Simulation summary

According to HSEsol, BaTaO3 (space group Cmmm) (on the lattice of SrTaO3) has a calculated band gap of 0.0 eV.
According to vdW-DF3-opt2, InSn (space group Pm-3m) has a calculated band gap of 0.0 eV. Experimentally, InSn (phase not stated) has a band gap of 0 eV (a metal, no gap).
According to HISS+SOC, Sn5S3Te2 (space group C2/m) (on the lattice of Pb5S3Te2) has a calculated band gap of 0.2 eV.
According to vdW-DF2, gold difluoride (space group Cmce) (+1% strain applied along the [001] axis) (remark: doubtful: the differences between the cells may be largely numerical noise or rounding) has a lowest optical phonon at the zone centre (negative if imaginary) of 67.78 cm⁻¹.
According to DFT (PBEsol), As2Lu6PSb3 (space group C2/m) (remark: without LO-TO splitting) has a highest zone-center phonon frequency of 268 cm⁻¹.
At the DFT (PBEsol) level, BeCdGeOS3 (space group P1) (remark: without LO-TO splitting) shows a highest zone-center phonon frequency of 793 cm⁻¹.
At the hybrid DFT (HSE06) level, ordered Ta0.5Nb0.5Co3 (space group Fm-3m) (biaxially strained by +1% in the (110) plane) shows a calculated band gap of 0.0 eV.
According to optB88-vdW, CuIrY2 (space group P4/mmm) has a density of states within about 0.4 eV of the Fermi level of 0.610 states/eV per atom.
At the Stillinger-Weber (force field) level, ordered CdS0.25Te0.75 (space group Pmm2) shows a volume of 31 Å³ per atom.
According to DFT (r2SCAN), niobium diboride (space group I41/amd) has a density of 6.882 g/cm³, a mean distance to the nearest neighbour of 1.996 Å, a lattice constant a of 3.203 Å, a lattice constant c of 10.78 Å and a mean distance from the Nb site to its 12 nearest neighbours of 2.426 Å. As measured, NbB2 (hexagonal, P6/mmm) has a density of 6.98 g/cm³.
At the r²SCAN+D3(BJ)-ATM level, AlGaS3 (space group Cc) (+1.5% strain applied along the [001] axis) shows an energy relative to the unstrained cell of 1.341 meV/atom and a uniaxial stress, positive in tension of 1.329 GPa.
According to r²SCAN+rVV10, C2CdSnTi4 (space group P-6m2) has a volume of 15 Å³ per atom.
At the MACE-MPA-0 (machine-learned potential) level, FeIrSi2 (space group P4/mmm) (remark: doubtful: it relaxed to a cell whose proportions differ from the given one's by over 8%) shows a formation energy of -0.4 eV per atom.
According to N12-SX, CuHfMgZn (space group F-43m) has a calculated band gap of 0.0 eV.
At the DFT (r2SCAN) level, SrMgZn2Ge2 (space group C2/m) shows a density of states within about 0.4 eV of the Fermi level of 0.131 states/eV per atom.
At the hybrid DFT (HSE06) level, ordered NaInS1.5Se0.5 (space group C2) shows a density of 3.372 g/cm³, a mean distance to the nearest neighbour of 2.558 Å, a lattice constant a of 12.36 Å, a lattice constant b of 6.437 Å, a lattice constant c of 6.504 Å and a β of the conventional cell of 120.9 °.